Calculated properties

Task: estimate the HSE06 ΔSCF on r2SCAN+rVV10 geometries result for a surface Hf atom (bonded to 6 O, and to N of the adsorbate; 0.9 Å below the adsorbate-free surface's top heavy atom) beside reacted SiMe2(NMe2)2 (split into C4H12NSi (on Hf and O) and C2H6N (on Hf)) on clean m-HfO₂(1̄11) (coverage 0.76 per nm²) (remark: its lab check passed, but had no case like this; other products may be lower; less sure for a transition metal in a compound).
Answer: Hf 4f7/2 relative binding energy (substrate line set to zero) 0.31 eV